DFT results

Compound, Space group, Case, Method, Remark, Result
"α-In2Se3-type monolayer Al2SSe2 (Se-Al-S-Al-Se, bottom to top)", -, "AbCaB stacking with sixfold metals and central anion centred, polar-form lattice", GGA-PBEsol, not checked against measurements, energy relative to the polar form 283.53 meV per 5-atom cell
RuO2, P42/mnm, "Ar bound to the Ru vacancy, Ar coordinated by 6 O", r2SCAN meta-GGA, "run without spin, though r2SCAN would give the crystal moments", smallest ħω of the three localized Ar modes in a rigid host lattice 24 meV; second-lowest of the three local vibrational mode energies of Ar (host atoms fixed) 37 meV; energy of the highest of the three local vibrational modes of Ar in a frozen host lattice 42 meV
"WOF4* → WOF3* + F* on I-precovered, Si-terminated tetragonal WSi2(112) (5.6 I/nm²)", -, 1.24 nm² surface supercell, rev-vdW-DF2, "the layer has a lower arrangement that the search missed; the surface itself rearranges; the layer rearranges into a higher form than its reference, and a lower one may exist; may include a further rebuilding of the surface", "W–F distance in the transition state, breaking bond 2.60 angstrom; abs(ν_imag) at the TS, rigid slab 40 1/cm; total net Bader charge of the adsorbed species in the TS geometry -0.74 e; ΔZPE‡ (forward) -0.03 eV"
near-interface O interstitial in SiO2/Si(111), -, "2.9 Å into the amorphous SiO2 from interface 1, bonded to 1 O + 1 Si at charge 0, bonded to 2 Si at charge -2, Fermi level at the VBM of Si, against O2 molecules", HISS, one site in one model; includes a wider rearrangement of the stack; not checked against measurements, defect formation energy E_f for q = -2 2.26 eV